DFT-r2SCAN gives a Zn atom (bonded to 4 O; to 5 O without the defect; 2.59 Å from the defect) at an O vacancy (charge 0; the missing O was bonded to 1 In, 1 Ga and 2 Zn; nearest metals In at 1.4 Å, Zn at 1.8 Å, Zn at 2.6 Å, Ga at 3.0 Å and Ga at 3.6 Å) in amorphous oxide with a metal composition of In:Ga:Zn = 3:1:2 (remark: such values missed their lab check; a learned potential made the glass) a nuclear quadrupole coupling constant C_Q of ⁶⁷Zn of -12.1 MHz and an EFG asymmetry parameter η of 0.64.

rev-vdW-DF2 on r2SCAN+rVV10 geometries gives single Pt atom on freestanding pristine monolayer 1T-PtS2 (remark: the same calculation in r2SCAN+rVV10 missed its lab check) a binding energy at the most stable site, relative to the free atom (positive = bound) of 3.48 eV and an energy at the top of the pass-through barrier, relative to the atom far from the sheet of -0.48 eV.

r2SCAN+rVV10+SOC gives a single Ni atom adsorbed on a suspended 2H-WSe2 monolayer (remark: such values missed their lab check) a donor level (+1/0) above E_v of -0.36 eV, a donor level (+1/0) below E_c of 1.77 eV and a (+1/0) charge transition level relative to the vacuum level of -5.45 eV.

RPBE on r2SCAN+rVV10 geometries predicts that single K atom on freestanding pristine monolayer 1T-HfS2 (remark: the same calculation in r2SCAN+rVV10 missed its lab check) has a binding energy at the most stable site, relative to the free atom (positive = bound) of 2.34 eV.